First-principles data

r2SCAN + spin-orbit coupling gives C12H14CoLiN10O2 (C2/c, no. 15) an energy separation of the spin-split valence bands of 0.00 meV, a k-linear spin-splitting coefficient of the valence band of 0.00 eV Å, a conduction-band spin splitting of 0.00 meV and a spin-splitting coefficient α for conduction electrons of 0.00 eV Å.

r2SCAN + spin-orbit coupling gives Ba2IBrF2 (P4mm, no. 99) an energy separation of the spin-split valence bands of 0.00 meV and a conduction-band spin splitting of 0.00 meV.

r2SCAN + spin-orbit coupling predicts that Cs2CdZnP2 (Ibam) has an energy separation of the spin-split valence bands of 0.00 meV, a k-linear spin-splitting coefficient of the valence band of 0.00 eV Å, a conduction-band spin splitting of 0.00 meV and a spin-splitting coefficient α for conduction electrons of 0.00 eV Å.

r2SCAN + spin-orbit coupling predicts that Na3La3SnS8 (R-3m, no. 166) has an energy separation of the spin-split valence bands of 0.00 meV, a k-linear spin-splitting coefficient of the valence band of 0.00 eV Å, a conduction-band spin splitting of 0.00 meV and a spin-splitting coefficient α for conduction electrons of 0.00 eV Å.

r2SCAN + spin-orbit coupling gives SrAuScSe3 (Cmcm, no. 63) an energy separation of the spin-split valence bands of 0.00 meV, a k-linear spin-splitting coefficient of the valence band of 0.00 eV Å, a conduction-band spin splitting of 0.00 meV and a spin-splitting coefficient α for conduction electrons of 0.00 eV Å.

r2SCAN + spin-orbit coupling predicts that Ca4Nb2O9 (P2_1/c, no. 14) has an energy separation of the spin-split valence bands of 0.00 meV, a k-linear spin-splitting coefficient of the valence band of 0.00 eV Å, a conduction-band spin splitting of 0.00 meV and a spin-splitting coefficient α for conduction electrons of 0.00 eV Å.

r2SCAN + spin-orbit coupling predicts that PbAcO2I (P2_1/m, no. 11) has an energy separation of the spin-split valence bands of 0.00 meV, a k-linear spin-splitting coefficient of the valence band of 0.00 eV Å, a conduction-band spin splitting of 0.00 meV and a spin-splitting coefficient α for conduction electrons of 0.00 eV Å.

r2SCAN + spin-orbit coupling gives K2LiLuSb2 (Ibam, no. 72) an energy separation of the spin-split valence bands of 0.00 meV, a k-linear spin-splitting coefficient of the valence band of 0.00 eV Å, a conduction-band spin splitting of 0.00 meV and a spin-splitting coefficient α for conduction electrons of 0.00 eV Å.